{"formula": "Cd(H2PO3)2·H2O (20-1) surface", "sg": "P-1, #2", "case": "top layer O (out of HO), then H (out of HO) and CdH2PO3, from the bulk band edges", "xc": "r2SCAN+rVV10", "electron affinity [eV]": 2.23}